compound; case; theory; remark; result
Si₃H₈* → SiH₃SiH₂SiH₂* + H* on Si-terminated PtSi(011) (b < a < c) with 5.1 F nm⁻² preadsorbed; supercell area of 1.58 nm²; RPBE//rev-vdW-DF2; -; ETS − E(separately adsorbed products) 0.50 eV
BH₃* → BH₂* + H* on Mo(321) precovered with 10.8 F/nm²; supercell area of 1.11 nm²; rev-vdW-DF2; this method missed its lab check on clean surfaces' barriers; "ETS − E(separately adsorbed products) 0.27 eV; transition-state destabilization relative to the clean surface, both energies referenced to the gas (positive = less stable) 1.42 eV"
cleavage of Si₃H₈* into SiH₃SiHSiH₃* and H* on the (111) face of Ni/Si-terminated NiSi predosed with 1.9 acac per square nanometre; 1.54 nm² cell, acac: acetylacetonate; r²SCAN+rVV10//rev-vdW-DF2; "the same calculation in rev-vdW-DF2 missed its lab check on clean surfaces' barriers; the top lies below the separated reactants or products"; ETS − E(separately adsorbed products) 1.37 eV
the reaction MoBr4* + Si* → MoBr3* + SiBr* on Si-terminated Mo3Si(110) precovered with 17.7 Si per nm²; 1.35 nm² cell; rev-vdW-DF2; "this method missed its lab check on clean surfaces' barriers; the surface itself rearranges; an adsorbed state may be short-lived; the barrier may be too high, as the path starts above the reactants' lowest state; the search may have missed a lower arrangement of the layer; a lower path, on which other bonds change too, may exist; the barrier may be too low, as DFT didn't follow the whole path; DFT didn't follow the whole path"; ETS − E(separately adsorbed products) 2.36 eV
HCN* decomposition into CN* and H* on iridium (111) precovered with 6.8 CN nm⁻²; supercell area of 1.03 nm²; RPBE//rev-vdW-DF2; "the layer rearranges into a higher form than its reference, and a lower one may exist; the barrier may be too high, as the path starts above the reactants' lowest state; the search may have missed a lower arrangement of the layer"; ETS − E(separately adsorbed products) 0.40 eV
reaction HCOOH* → HCO* + OH* on Ru(0001) precovered with 1.3 dmbd per nm²; 1.59 nm² cell, dmbd: 2,3-dimethylbutadiene; rev-vdW-DF2; "this method missed its lab check on clean surfaces' barriers; an adsorbed state may be short-lived"; ETS − E(separately adsorbed products) 0.61 eV